First-principles data

C9H10ClN3O5Ru (P-1)
functional: r2SCAN+rVV10
electron density of states mass: 12 m_e
effective density of conduction states at 300 K: 1e+21 per cm³
distance to the next conduction band: 0.20 eV
hole mass: 10 m_e
hole density of states mass: 8.5 m_e
effective density of valence states at 300 K: 6.3e+20 per cm³

NaZn(CO3)(OH) (Pc)
functional: r2SCAN meta-GGA
electron density of states mass: 0.53 m_e
effective density of conduction states at 300 K: 9.6e+18 per cm³
distance to the next conduction band: 1.45 eV
hole mass: 2.9 m_e
hole density of states mass: 4.3 m_e
effective density of valence states at 300 K: 2.3e+20 per cm³

Na2CuMnCl6 (P1)
functional: r2SCAN+U
electron density of states mass: 11 m_e
effective density of conduction states at 300 K: 9.3e+20 per cm³
distance to the next conduction band of its spin: 3.76 eV
distance to the conduction bottom of the other spin: 3.72 eV
hole mass: 11 m_e
hole density of states mass: 7.2 m_e

LiGdS2 (R-3m)
functional: r2SCAN meta-GGA
electron density of states mass: 0.97 m_e
effective density of conduction states at 300 K: 2.4e+19 per cm³
distance to the next conduction band of its spin: 0.03 eV
hole mass: 1.1 m_e
hole density of states mass: 2.9 m_e
effective density of valence states at 300 K: 1.2e+20 per cm³

Ag2CuCoF6 (P21/c)
functional: r2SCAN+U
electron density of states mass: 2.2 m_e
effective density of conduction states at 300 K: 8.1e+19 per cm³
distance to the next conduction band of its spin: 0.16 eV
distance to the conduction bottom of the other spin: 0.96 eV
hole mass: 2.1 m_e
hole density of states mass: 3.4 m_e

Ca2Co(BO3)2 (C2/m)
functional: r2SCAN+U
electron density of states mass: 27 m_e
effective density of conduction states at 300 K: 3.6e+21 per cm³
distance to the next conduction band of its spin: 0.77 eV
hole mass: 10 m_e
hole density of states mass: 14 m_e
effective density of valence states at 300 K: 1.3e+21 per cm³

Tl3GdBr6 (C2)
functional: r2SCAN+rVV10
electron density of states mass: 22 m_e
effective density of conduction states at 300 K: 2.6e+21 per cm³
distance to the next conduction band of its spin: 0.04 eV
distance to the conduction bottom of the other spin: 0.51 eV
hole mass: 1.3 m_e
hole density of states mass: 1.1 m_e

Ba3GeO (Imma)
functional: r2SCAN+rVV10
electron density of states mass: 0.33 m_e
effective density of conduction states at 300 K: 4.8e+18 per cm³
distance to the next conduction band: 0.02 eV
hole mass: 0.26 m_e
hole density of states mass: 0.35 m_e
effective density of valence states at 300 K: 5.2e+18 per cm³

Bi4As2S3 (P-3m1)
functional: r2SCAN+rVV10
electron density of states mass: 0.35 m_e
effective density of conduction states at 300 K: 5.2e+18 per cm³
distance to the next conduction band: 0.47 eV
hole mass: 0.42 m_e
hole density of states mass: 2.4 m_e
effective density of valence states at 300 K: 9.1e+19 per cm³

Rb2HgPdF6 (Fm-3m)
functional: r2SCAN meta-GGA
electron density of states mass: 0.76 m_e
effective density of conduction states at 300 K: 1.7e+19 per cm³
distance to the next conduction band of its spin: 0.79 eV
hole mass: 1.0 m_e
hole density of states mass: 2.2 m_e
effective density of valence states at 300 K: 8e+19 per cm³

Cu2GaAlSe2S2 (C2)
functional: r2SCAN meta-GGA
electron density of states mass: 0.18 m_e
effective density of conduction states at 300 K: 2e+18 per cm³
distance to the next conduction band: 0.89 eV
hole mass: 1.0 m_e
hole density of states mass: 1.2 m_e
effective density of valence states at 300 K: 3.2e+19 per cm³

Cu2FeSiS4 (I-42m)
functional: r2SCAN meta-GGA
electron density of states mass: 4.1 m_e
effective density of conduction states at 300 K: 2.1e+20 per cm³
distance to the next conduction band of its spin: 0.40 eV
hole mass: 6.0 m_e
hole density of states mass: 11 m_e
effective density of valence states at 300 K: 9.1e+20 per cm³

SrAgScF6 (P-31c)
functional: r2SCAN meta-GGA
electron density of states mass: 0.65 m_e
effective density of conduction states at 300 K: 1.3e+19 per cm³
distance to the next conduction band: 0.91 eV
distance to the next valence band: 0.00 eV

ZnCoF5 (P-1)
functional: r2SCAN+U
electron density of states mass: 33 m_e
effective density of conduction states at 300 K: 4.7e+21 per cm³
distance to the next conduction band of its spin: 0.12 eV
hole mass: 2.3 m_e
hole density of states mass: 3.5 m_e
effective density of valence states at 300 K: 1.6e+20 per cm³

titanium niobium oxide (Cm)
functional: r2SCAN meta-GGA
electron density of states mass: 1.1 m_e
effective density of conduction states at 300 K: 2.8e+19 per cm³
distance to the next conduction band: 0.22 eV
hole mass: 14 m_e
hole density of states mass: 10 m_e
effective density of valence states at 300 K: 8.2e+20 per cm³

thorium nitride fluoride (R-3m)
functional: r2SCAN meta-GGA
electron density of states mass: 4.8 m_e
effective density of conduction states at 300 K: 2.6e+20 per cm³
distance to the next conduction band: 1.00 eV
hole mass: 1.1 m_e
hole density of states mass: 4.4 m_e
effective density of valence states at 300 K: 2.3e+20 per cm³

Tl3Ce2NpSe6 (C2/m)
functional: r2SCAN+rVV10
electron density of states mass: 13 m_e
effective density of conduction states at 300 K: 1.1e+21 per cm³
distance to the next conduction band of its spin: 0.00 eV
distance to the conduction bottom of the other spin: 0.39 eV
hole density of states mass: 17 m_e
effective density of valence states at 300 K: 1.7e+21 per cm³

Mg2NiO4 (Imma)
functional: r2SCAN+U
electron density of states mass: 2.7 m_e
effective density of conduction states at 300 K: 1.1e+20 per cm³
distance to the next conduction band: 0.00 eV
hole mass: 2.4 m_e
hole density of states mass: 4.8 m_e
effective density of valence states at 300 K: 2.6e+20 per cm³

TlMnVBr6 (C2)
functional: r2SCAN+U+rVV10
electron density of states mass: 1.6 m_e
effective density of conduction states at 300 K: 5.3e+19 per cm³
distance to the next conduction band of its spin: 1.20 eV
distance to the conduction bottom of the other spin: 1.33 eV
hole mass: 1.2 m_e
hole density of states mass: 1.1 m_e

BaGdAgS3 (Cmcm)
functional: r2SCAN+rVV10
electron density of states mass: 0.83 m_e
effective density of conduction states at 300 K: 1.9e+19 per cm³
distance to the next conduction band of its spin: 0.28 eV
hole mass: 0.92 m_e
hole density of states mass: 0.96 m_e
effective density of valence states at 300 K: 2.4e+19 per cm³

C13H10BrN3 (P21)
functional: r2SCAN+rVV10
electron density of states mass: 9.3 m_e
effective density of conduction states at 300 K: 7.1e+20 per cm³
distance to the next conduction band: 0.00 eV
hole mass: 3.9 m_e
hole density of states mass: 4.5 m_e
effective density of valence states at 300 K: 2.4e+20 per cm³

RbAuSeS2 (C2/c)
functional: r2SCAN+rVV10
electron density of states mass: 0.62 m_e
effective density of conduction states at 300 K: 1.2e+19 per cm³
distance to the next conduction band: 0.52 eV
hole mass: 1.3 m_e
hole density of states mass: 3.6 m_e
effective density of valence states at 300 K: 1.7e+20 per cm³

TbLuCu2O2Se2 (P4mm)
functional: r2SCAN meta-GGA
electron density of states mass: 0.25 m_e
effective density of conduction states at 300 K: 3.2e+18 per cm³
distance to the next conduction band: 0.68 eV
hole mass: 0.83 m_e
hole density of states mass: 2.7 m_e
effective density of valence states at 300 K: 1.1e+20 per cm³

C8H4F3NO3 (Pnma)
functional: r2SCAN+rVV10
electron density of states mass: 3.8 m_e
effective density of conduction states at 300 K: 1.9e+20 per cm³
distance to the next conduction band: 0.00 eV
hole mass: 9.7 m_e
hole density of states mass: 9.1 m_e
effective density of valence states at 300 K: 6.8e+20 per cm³

Li2SnGeBr6 (R3)
functional: r2SCAN+rVV10
electron density of states mass: 4.6 m_e
effective density of conduction states at 300 K: 2.5e+20 per cm³
distance to the next conduction band: 0.00 eV
hole mass: 1.3 m_e
hole density of states mass: 1.3 m_e
effective density of valence states at 300 K: 3.5e+19 per cm³

U3O7S (Pm)
functional: r2SCAN+U
electron density of states mass: 24 m_e
effective density of conduction states at 300 K: 3e+21 per cm³
distance to the next conduction band of its spin: 0.02 eV
hole density of states mass: 22 m_e
effective density of valence states at 300 K: 2.6e+21 per cm³
distance to the next valence band of its spin: 0.19 eV

NiFeV4O12 (C2)
functional: r2SCAN+U
electron density of states mass: 8.0 m_e
effective density of conduction states at 300 K: 5.6e+20 per cm³
distance to the next conduction band of its spin: 0.00 eV
distance to the conduction bottom of the other spin: 0.03 eV
hole mass: 18 m_e
hole density of states mass: 8.8 m_e

NaLi3NiTeO6 (C2)
functional: r2SCAN+U
electron density of states mass: 0.58 m_e
effective density of conduction states at 300 K: 1.1e+19 per cm³
distance to the next conduction band of its spin: 0.91 eV
hole mass: 8.4 m_e
hole density of states mass: 10 m_e
effective density of valence states at 300 K: 8e+20 per cm³

potassium difluorophosphate (Pnma)
functional: r2SCAN meta-GGA
electron density of states mass: 0.57 m_e
effective density of conduction states at 300 K: 1.1e+19 per cm³
distance to the next conduction band: 1.89 eV
hole mass: 8.0 m_e
hole density of states mass: 14 m_e
effective density of valence states at 300 K: 1.2e+21 per cm³

LiInSnCl6 (P-31c)
functional: r2SCAN+rVV10
electron density of states mass: 2.3 m_e
effective density of conduction states at 300 K: 8.6e+19 per cm³
distance to the next conduction band: 0.15 eV
hole mass: 0.89 m_e
hole density of states mass: 1.4 m_e
effective density of valence states at 300 K: 4.2e+19 per cm³

Al4As2O9 (Pbam)
functional: r2SCAN meta-GGA
electron density of states mass: 0.87 m_e
effective density of conduction states at 300 K: 2e+19 per cm³
distance to the next conduction band: 0.55 eV
hole mass: 4.2 m_e
hole density of states mass: 7.9 m_e
effective density of valence states at 300 K: 5.5e+20 per cm³

ZnIn2F4 (I4/mmm)
functional: r2SCAN meta-GGA
electron density of states mass: 1.2 m_e
effective density of conduction states at 300 K: 3.2e+19 per cm³
distance to the next conduction band: 0.71 eV
hole mass: 1.3 m_e
hole density of states mass: 4.7 m_e
effective density of valence states at 300 K: 2.6e+20 per cm³